Computed values

As measured, unstrained ZnTe (F-43m) has an electron mass of 0.12 m_e (weighted average over directions). r²SCAN predicts that ZnTe (P6_422) (-2% biaxial strain in the (10-10) plane) has an electron effective mass of 0.09 m0. GGA-PBEsol predicts that ordered In0.4Al0.6N (C2/m) (+2% biaxial strain in the (001) plane, other dimensions held) (remark: doubtful) has an electron effective mass of 0.31 m0. LDA gives C5H4N2O3Te2 (P-1) an electron effective mass of 1.57 m0. rev-vdW-DF2 gives orthorhombic HgO (-1.6% biaxial strain in the (010) plane) an electron effective mass of 0.85 m0. GGA-PBEsol predicts that InVO4 (Cmcm) (+3% biaxial strain in the (001) plane) has an electron effective mass of 1.99 m0. r²SCAN+rVV10 gives CdInBr3 (Pnma) an electron effective mass of 0.70 m0. r²SCAN predicts that Li4CuCl5 (R3m) has an electron effective mass of 0.51 m0. r²SCAN+rVV10 gives C22I14 (C2/m) an electron effective mass of 0.63 m0. HISS gives Cs2NiCl5 (P4/mmm) (remark: doubtful) an electron effective mass of 4.06 m0. GGA-PBEsol predicts that KSrAs (P4/nmm) has an electron effective mass of 0.22 m0. HSE06+D3(BJ) predicts that C40H42 (P-1) has an electron effective mass of 3.17 m0. LDA gives CdAl4Sb4Se (R3m) an electron effective mass of 0.09 m0.